Simulation summary

formula & case & theory & most-stretched Cu–Cu bond length at 0% strain [Å] & largest void radius r_void to the nearest atomic center at ε = 0% [Å] \\
\hline
Te substituting for Cu at the Σ9 (221)[1-10] symmetric tilt grain boundary in fcc Cu & 0 K tensile test normal to the grain boundary with no lateral cell relaxation, one Te atom for every 0.39 nm² of boundary, 80-site bicrystal model measuring 5.1 Å in its narrowest direction with a boundary every 12 Å, original gauge length for strain taken as the clean bicrystal's length & r2SCAN meta-GGA & 2.45 & 2.0 \\